First-principles data

According to a photovoltaic cell's simulation (drift-diffusion, with HSE06's gap and AMSET on r2SCAN's bands), IrSbTe [P213] has a cell efficiency in sunlight of 9.5 %, a fill factor in sunlight of 72 %, a short-circuit current per watt in sunlight of 242 mA/W and an open-circuit voltage in sunlight of 0.54 V.